Within r2SCAN meta-GGA, MnPd3Pt4 (I4/mmm, no. 139) is found to have an E_f of -0.27 eV per atom.
Within r2SCAN+rVV10, Ca6As3P (P2_1/c, no. 14) is found to have an E_f of -1.31 eV per atom.
Within r2SCAN+U, KTi4Cl11 (P1) is found to have an E_f of -1.94 eV per atom.
CuCrSbO6 (P4_2nm, no. 102) was studied in r2SCAN+U, where its E_f equals -1.44 eV per atom.
Within r2SCAN meta-GGA, BaSr2WO6 (P2_1/c, no. 14) is found to have an E_f of -2.92 eV per atom.
C11H13NO (P21) was studied in r2SCAN+rVV10, where its E_f equals -0.14 eV per atom.
Ni3IrSe8 (P-3m1) was studied in r2SCAN+rVV10, where its E_f equals -0.35 eV per atom.
Rb2Ac2HfS6 (C2/m, no. 12) was studied in r2SCAN+rVV10, where its E_f equals -2.04 eV per atom.
HfZrMoAu (P4mm) was studied in r2SCAN meta-GGA, where its E_f equals -0.37 eV per atom.
Within r2SCAN+U, SrLaCoRuO6 (Pc, no. 7) is found to have an E_f of -2.41 eV per atom.
Within r2SCAN+rVV10, Cs2EuNb6Br18 (R-3) is found to have an E_f of -1.40 eV per atom.
Within r2SCAN+U, CrTaNbO6 (P4_2nm, no. 102) is found to have an E_f of -2.86 eV per atom.
Within r2SCAN+rVV10, Rb2NaLaCl6 (P2_1/c, no. 14) is found to have an E_f of -2.49 eV per atom.
Within r2SCAN+U, NaMgTiCl6 (C2/c, no. 15) is found to have an E_f of -2.03 eV per atom.
Pu7SbBr12 (R-3, no. 148) was studied in r2SCAN+U, where its E_f equals -1.79 eV per atom.
Tl3MnIn3Cl8 (R-3m, no. 166) was studied in r2SCAN+U+rVV10, where its E_f equals -1.11 eV per atom.